DFT results

Q: What does DFT (r2SCAN) give for RbGeICl2 in Cm?
A: The D_calc is 3.18 g/cm^3, the energy above the convex hull of competing phases is 27 meV/atom and the energy of cohesion is 2.97 eV/atom.

Q: What does DFT (r2SCAN) give for orthorhombic FeRuO4 in Cmmm?
A: The largest atomic magnetic moment is 3.63 μ_B, the μ0M is 0.40 T, the abs(P(EF)) is 5 % and the magnetic energy difference ΔE = E_other − EFM (lowest-energy other order) is 101 meV per magnetic atom.

Task: estimate the r2SCAN+rVV10 result for monoclinic KInP in C2/m.
Answer: shear modulus 23.1 GPa and E-modulus 56.6 GPa

Task: estimate the DFT (r2SCAN) result for orthorhombic W2IrB2 in Pnnm.
Answer: volume 11.2 Å^3/atom

Task: estimate the r2SCANh result for triclinic CsAgTeO3 in P1.
Answer: magnetic moment per atom 0.00 μB per atom

Task: estimate the hybrid DFT (HSE06) result for K6O2(O2) in C2/m.
Answer: calculated band gap 3.37 eV

Q: What does HSEsol give for Cs4Sb2I3Cl9 in P4/nmm?
A: The calculated Eg^dir is 0.77 eV, the calculated SOC-corrected band gap is 0.75 eV, the D_calc is 3.82 g/cm^3 and the energy above the convex hull of competing phases is 32 meV/atom.

Task: estimate the DFT (r2SCAN) result for the (10-11) surface plane of hexagonal ZrNiP in P63/mmc (spin-unpolarized).
Answer: γ_surf 2.20 J m⁻²

Task: estimate the DFT-PBE result for cubic LiZrPtIn in F-43m.
Answer: volume 17.5 Å^3/atom

Task: estimate the DFT (r2SCAN) result for trigonal V3Os5Si in P-31m.
Answer: D_calc 15.57 g/cm^3, energy above the convex hull of competing phases 71 meV/atom, energy of cohesion 6.86 eV/atom and DOS(EF) 0.67 per eV per atom

Task: estimate the DFT (r2SCAN) result for tetragonal BeInAlTe4 in I-4.
Answer: heat of formation -0.50 eV/atom

As measured, FePO4 (P3121) has a formation enthalpy of -1267 kJ/mol (α, 298 K).
Q: What does r2SCAN+U give for alpha-quartz-type iron(III) phosphate in P3121?
A: The heat of formation is -2.18 eV/atom.